Calculated properties

Q: What does AM05 give for O$_\text{N}$ (site 2 of 4) in ZrTi$_2$N$_3$ (P$\bar{3}$m1) (site fraction 1/24) (remark: doubtful: it includes the strain energy of another functional's geometry)?
A: The energy of substitution is -1.45 eV.

Q: What does DFT (LDA) give for W substituting for Ni in NiSi2 (Fm-3m) (1 in 16) (remark: doubtful: it includes the strain energy of another functional's geometry)?
A: The energy of substitution is 1.90 eV.

Task: estimate the DFT-PBEsol result for Cu$_\text{Mo}$ in A15 Mo$_3$Si (Pm$\bar{3}$n) (site fraction 1/24).
Answer: energy of substitution 1.88 eV

Q: What does DFT-HSE06 give for Si$_\text{S}$ in Cu$_2$ZnSnS$_4$ (I$\bar{4}$) (site fraction 1/16) (remark: doubtful: the cell isn't fully relaxed)?
A: The energy of substitution is 3.31 eV.

Q: What does r²SCAN+D3(BJ) give for Sn$_\text{As}$ (site 5 of 5) in GaAl$_5$As$_5$Sb (Pm) (site fraction 1/20)?
A: The energy of substitution is 2.53 eV.

Task: estimate the rVV10 result for As substituting for S (site 4 of 4) in TaSn3S8 (P-3m1) (1 in 24).
Answer: energy of substitution 1.94 eV

Q: What does rev-vdW-DF2 give for As$_\text{Sb}$ (site 2 of 8) in InGa$_4$Al$_3$Sb$_8$ (Cm) (site fraction 1/24) (remark: doubtful: it includes the strain energy of another functional's geometry)?
A: The energy of substitution is -0.43 eV.

Task: estimate the DFT-r2SCAN result for Fe substituting for Cu (next to 8 Cu and 4 Rh) in RhNiCu6 (P4/mmm) (1 in 24).
Answer: energy of substitution -0.46 eV